At the PET-OMat-S (machine-learned potential) level, tetragonal CoCuAl₂ [P4/mmm] (remark: without LO-TO splitting) shows a highest phonon wavenumber at q = 0 (without LO–TO splitting) of 354 cm⁻¹.

At the r2SCAN level, hexagonal Mg₉Te₂SeC₉ [P-62m] shows a volumetric mass density of 3.439 g/cm³, a mean NN distance of 1.979 Å, a lattice parameter along the a axis of 6.491 Å, a c-axis lattice parameter of 8.746 Å and an average distance from the Mg site to its first coordination shell of 2.553 Å.